Calculated properties

[DFT-HSE06] 4H-silver in P63/mmc, Zn(Ag) (site 2 of 2), 1-in-36 replacement: density of states within about 0.4 eV of the Fermi energy = 0.213 states/eV per atom
[DFT-HSE06] CmCdO2 in P4/mmm (remark: doubtful): density of states within about 0.4 eV of the Fermi energy = 0.243 states/eV per atom, spin polarisation of the electronic states near the Fermi level = 3.15 %
[DFT-r2SCAN] AlZnCuSc in F-43m, neutral Sc(Zn), 32-atom host supercell: density of states within about 0.4 eV of the Fermi energy = 0.374 states/eV per atom
[r2SCAN+SOC] CuSc3Mg2 in P4/mmm, Pb(Mg), 1-in-8 replacement: density of states within about 0.4 eV of the Fermi energy = 0.840 states/eV per atom